First-principles data

compound; system; functional; remark; result
CH2C(C)CH adsorbed on Ru(0001); -; rev-vdW-DF2; -; "shortest interfacial C–Ru bond, adsorbate C to surface Ru 1.95 angstrom; maximum C-C bond length within the adsorbate 1.49 angstrom; longest C–H bond in the adsorbed species 1.10 angstrom"
gaseous GaF(NH2); name: amidofluorogallium; PBE0-D3(BJ)//ωB97X-D3(BJ); not checked against measurements; "vertical ionisation energy (VIE) 9.15 eV; IE_ad 7.88 eV; vertical electron affinity (VEA) 1.56 eV; AEA 1.98 eV; anion VDE 2.36 eV"